At the HSE06 with spin-orbit coupling where it matters level, ordered BiSbTe$_{1.5}$Se$_{1.5}$ (R3m) shows an electron effective mass of 0.21 m0. At the r²SCAN+rVV10 level, AgZnInS$_3$ (Cm) shows a heat of formation of -0.67 eV per atom. At the HSE06 hybrid DFT level, K$_4$Na$_2$TeO$_6$ (P2$_1$/c) shows a theoretical direct band gap of 4.25 eV. At the r²SCAN+rVV10 level, the (100) surface of Ca3AsN (Pnma) shows an IP of 2.10 eV.